TASK predicts that an O vacancy near the interface of SiO2 on Si0.75Ge0.25(001) at its own lattice constant (3.1 Å into the amorphous SiO2 from interface 1, at a site bonded to 2 Si) (remark: one site in one model; one charge is only metastable; the same calculation in HSE06 missed its lab check) has an energy of the +1/0 transition level relative to the valence-band edge of Si0.75Ge0.25 of -2.66 eV.